First-principles data

We ran a mean-field microkinetic model on optB88-vdW//rev-vdW-DF2 (worse than guessing on published processes) on thermal ALD of Ru on Ru(10-15) from Ru(cymene)(chd), then CH3OH (doses: 10 Pa for 2 s then 100 Pa for 10 s, with 5 s purges, chd: 1,3-cyclohexadiene, cymene: p-cymene) (remark: this model missed its lab check; every site acts as a step edge in the model; the precursor already loosens a ligand as it lands; the model has no sink for the precursor's carbon, so any that stays limits growth; no growth of Ru, with solid C favoured; that may be false, as this functional puts deposition too far uphill; not yet steady) and found that its net Ru gain per ALD cycle at a substrate temperature of 100 °C is 0.015 atoms/nm². When thermal ALD of RuSi on Ru/Si-terminated CsCl-type RuSi(110) from Ru(Me-amd)2(CO)2, then SiCl4, then H2 (doses: 10 Pa for 2 s then 100 Pa for 10 s then 100 Pa for 10 s, with 5 s purges, Me-amd: N,N'-dimethylacetamidinate) is calculated with a mean-field microkinetic model on rev-vdW-DF2 (worse than guessing on published processes) (remark: this model missed its lab check; growth from the precursor alone may be false; the model has no sink for the precursor's carbon, so any that stays limits growth; saturation is unsure, as dense layers rebuild the surface; no growth of RuSi, with solid Si3N4 favoured; that may be false, as this functional puts deposition too far uphill; not yet steady), the net Ru gain per ALD cycle at a substrate temperature of 100 °C is 0.019 atoms/nm² and the net Si gain per ALD cycle at a substrate temperature of 100 °C is 0.021 atoms/nm².